DFT results

When initially bare cubic TaN(100) after substitution of 5.2 N per nm², each by 2 O (0.77 nm² surface cell) is calculated with r2SCAN+rVV10 (remark: a rebuilt layer, which a real surface needn't reach; from a provisional projection; the slab may be too thin; the starting surface has a lower form), the mean O-Ta ICOHP for added O bonded to 2 Ta is -6.86 eV and the ICOBI-derived mean bond order of O–Ta bonds formed by added O having 2 Ta in the first coordination shell is 0.88.